{"compound": "CHA-type silica", "method": "DFT (r2SCAN)", "compression modulus [GPa]": 67, "experiment": "SiO2 (amorphous, fused silica): bulk modulus = 37 GPa (approximate value)"}
{"compound": "Ag-Cd-Al compound Ag4Cd2Al3", "space_group": "Amm2", "method": "DFT (r2SCAN)", "compression modulus [GPa]": 89}
{"compound": "barium bismuthate", "space_group": "P-1", "method": "DFT (PBEsol)", "compression modulus [GPa]": 83, "experiment": "BaBiO3 (C2/m): bulk modulus = 157 GPa (high-pressure X-ray diffraction)"}
{"compound": "ZnBe2Te3", "space_group": "Cc", "method": "DFT (r2SCAN)", "compression modulus [GPa]": 56}
{"compound": "lithium copper fluoride Li3CuF6", "space_group": "R-3", "method": "r2SCAN+U", "compression modulus [GPa]": 60}
{"compound": "Sc-Rh-Pt compound Sc3Rh2Pt7", "space_group": "P4/mmm", "method": "DFT (r2SCAN)", "compression modulus [GPa]": 217}
{"compound": "LiRhAl2", "space_group": "Fm-3m", "method": "DFT (LDA)", "compression modulus [GPa]": 137}
{"compound": "LiGaSe2", "space_group": "Pna21", "method": "r2SCAN+rVV10", "compression modulus [GPa]": 41}
{"compound": "ordered Ba0.5Sr4.5Be2TiN6", "space_group": "P21/m", "method": "DFT (r2SCAN)", "compression modulus [GPa]": 88}
{"compound": "Ba-Pd-Zn compound BaPd2Zn2", "space_group": "I4/mmm", "method": "DFT (r2SCAN)", "compression modulus [GPa]": 69}
{"compound": "BaO8Si3Sr", "space_group": "P21/c", "method": "DFT (r2SCAN)", "compression modulus [GPa]": 60}
{"compound": "scandium germanide Sc5Ge3", "space_group": "P63/mcm", "method": "DFT (r2SCAN)", "compression modulus [GPa]": 91}
{"compound": "titanium beryllium germanide TiBeGe", "space_group": "P63/mmc", "method": "DFT (r2SCAN)", "compression modulus [GPa]": 133}
{"compound": "Ta-Nb-Ir compound TaNbIr", "space_group": "Cmmm", "method": "DFT (r2SCAN)", "compression modulus [GPa]": 261}
{"compound": "Cs2SSe4Zn2Zr", "space_group": "C2/m", "method": "DFT (r2SCAN)", "compression modulus [GPa]": 28}
{"compound": "BS2Ta2", "space_group": "R-3m", "method": "DFT (PBEsol)", "compression modulus [GPa]": 59}